Simulation summary

When Fe migration by the vacancy mechanism in Ta [Im-3m] (on Ta's site, paired with a vacancy of Ta) is calculated with PBEsol on r2SCAN geometries, the m_Fe at the TS is 1.72 μ_B.